First-principles data

At the SevenNet-0 (machine-learned potential) level, IrCo7 in R-3m shows a lowest zone-center optical phonon frequency (negative if imaginary) of 41.64 cm-1.
At the PET-OMat-S (machine-learned potential) level, Fe2Pt5Ni3 in P4/mmm shows a lowest zone-center optical phonon frequency (negative if imaginary) of 43.43 cm-1.
According to DFT-PBEsol, YScCu2 in P4/mmm has a lowest zone-center optical phonon frequency (negative if imaginary) of 103.4 cm-1.
According to DFT-PBEsol, LaY2In3 in P4/mmm has a lowest zone-center optical phonon frequency (negative if imaginary) of 69.10 cm-1.
According to PET-OMat-S (machine-learned potential), LaNi2Ga in P63/mmc has a lowest zone-center optical phonon frequency (negative if imaginary) of 48.22 cm-1.
At the DFT-PBEsol level, Cs2BaI4 in C2/m shows a lowest zone-center optical phonon frequency (negative if imaginary) of 29.64 cm-1.
According to SevenNet-0 (machine-learned potential), Rh2Co5Ni in R3m has a lowest zone-center optical phonon frequency (negative if imaginary) of 46.39 cm-1.
According to DFT-PBEsol, ScFeGe in I4/mmm has a lowest zone-center optical phonon frequency (negative if imaginary) of 147.7 cm-1.
At the DFT-PBEsol level, NiAu4Sn10 in R-3m shows a lowest zone-center optical phonon frequency (negative if imaginary) of 17.62 cm-1.
According to SevenNet-0 (machine-learned potential), Rb2PdO2 in Immm has a lowest zone-center optical phonon frequency (negative if imaginary) of 58.36 cm-1.
According to PET-MAD-S 1.6 (machine-learned potential), Cd3ZnS3Te in Cm has a lowest zone-center optical phonon frequency (negative if imaginary) of 35.77 cm-1.
According to DFT-PBEsol, Co4PtNi in Pmm2 has a lowest zone-center optical phonon frequency (negative if imaginary) of 89.90 cm-1.
According to DFT-PBEsol, ScIrCoIn in F-43m has a lowest zone-center optical phonon frequency (negative if imaginary) of 161.2 cm-1.
According to DFT-PBEsol, SrLaIr2Ge4 in Amm2 has a lowest zone-center optical phonon frequency (negative if imaginary) of 48.63 cm-1.
According to MACE-MPA-0 (machine-learned potential), Rb2VCl4Br2 in I4/mmm has a lowest zone-center optical phonon frequency (negative if imaginary) of 17.92 cm-1.
According to DFT-PBEsol, In3GaAl2N6 in C2 has a lowest zone-center optical phonon frequency (negative if imaginary) of 121.7 cm-1.
According to DFT-PBEsol, strontium pyrotantalate (Sr2Ta2O7) in C2/m has a lowest zone-center optical phonon frequency (negative if imaginary) of 73.31 cm-1.
According to DFT-PBEsol, Ba2MgAs2 in Cmc21 has a lowest zone-center optical phonon frequency (negative if imaginary) of 58.47 cm-1.
At the DFT-PBEsol level, Au3Ge2 in P-1 shows a lowest zone-center optical phonon frequency (negative if imaginary) of 19.86 cm-1.
At the DFT-PBEsol level, Ti3Cu4Si2 in P-62m shows a lowest zone-center optical phonon frequency (negative if imaginary) of 135.0 cm-1.
At the DFT-PBEsol level, SrW2O6 in C2/m shows a lowest zone-center optical phonon frequency (negative if imaginary) of 110.8 cm-1.
According to MACE-MPA-0 (machine-learned potential), Ca3CuN2O in P4/mmm has a lowest zone-center optical phonon frequency (negative if imaginary) of 105.9 cm-1.
According to EAM (force field), Ta3Ni2 in I4/mmm has a lowest zone-center optical phonon frequency (negative if imaginary) of 84.10 cm-1.
According to SevenNet-l3i5 (machine-learned potential), TiNb2As in I-4 has a lowest zone-center optical phonon frequency (negative if imaginary) of 56.33 cm-1.